DFT results

formula & space group & theory & result \\
\hline
Pb2(CO3)Br2 & P4/mbm & DFT (r2SCAN) & computed band gap 3.24 eV \\
C$_{14}$H$_{10}$BrN$_3$ & Cc & r2SCAN+rVV10 & mean Bader basin volume (C) 10.6 Å³; mean Bader basin volume (H) 6.4 Å³; mean Bader basin volume (N) 15.9 Å³; mean Bader basin volume (Br) 38.2 Å³ \\
Hf1 Nb2 Sb1 & Cmcm & DFT (r2SCAN) & elastic constant (C44) 49.5 GPa; elastic constant (C55) 104 GPa; elastic constant (C66) 26.3 GPa \\
Mg1 N1 Sc3 & P2/m & DFT (r2SCAN) & electrons per atom (filled shells, Sc 3d) 1.8; band centre from the Fermi level (filled shells, Sc 3d) -1.67 eV; electrons per atom (filled shells, N 2p) 4.2; band centre from the Fermi level (filled shells, N 2p) -4.33 eV \\
B1 Ca1 Ni1 Rh2 & P4/mmm & DFT (r2SCAN) & interband ε2 (0.5 eV) 19; interband ε2 (0.75 eV) 16; interband ε2 (1 eV) 21; interband ε2 (1.25 eV) 26; interband ε2 (1.5 eV) 31; interband ε2 (2 eV) 27 \\
Pt9 Rh1 Sc2 & P4/mmm & DFT (r2SCAN) & bulk modulus 229 GPa \\
Ca2 N1 Sn1 Sr1 & P4/mmm & r2SCAN+rVV10 & width of hyperbolic range 0.00 eV; mean interband ε2 from 800 to 2500 nm 10 \\
Ba2 F2 O1 & P4$_2$/mcm & DFT (r2SCAN) & r2SCAN gap without the coupling 2.74 eV \\
Cr1 N4 Y2 & P2$_1$/m & DFT (r2SCAN) & mean Bader basin volume (Y) 13.1 Å³; mean Bader basin volume (Cr) 7.2 Å³; mean Bader basin volume (N) 15.0 Å³ \\
CaPd6Ag5 & Immm & DFT (r2SCAN) & states at the Fermi level 0.36 per eV per atom \\
O12 Re1 Sc6 & R$\bar{3}$ & hybrid DFT (HSE06) & sizes of the largest moments within atomic spheres (Re) 0.46 μB \\
Cl4 H2 & Cm & hybrid DFT (HSE06) & computed band gap 4.18 eV \\